Computed values

Compound, Space group, Case, Theory, Remark, m_e* [mₑ]
BaSnP2O8, C2/m, -1.5% uniaxial strain along [010], PBE, -, 0.69
Sr2SnGeF8, #99, lattice fixed to that of Ba2SnGeF8, r2SCAN+SOC, doubtful: the result may have an error that comes from the set-up or the analysis, 0.86
Zr2HfO6, #164, lattice fixed to that of Zr2TiO6, PBE, -, 0.84
Li3SbO4, Pmn21, -, r2SCAN, -, 0.57